First-principles data

W6Ge in P4/nmm by r²SCAN → formation energy 0.04 eV/atom
CaRuSb2Te6 in Pmn21 by r²SCAN → formation energy -0.49 eV/atom
MnF in P-4m2 by r²SCAN+U+rVV10 → formation energy -1.50 eV/atom
Al2NbO5 in P-1, no spin by r²SCAN → formation energy -2.95 eV/atom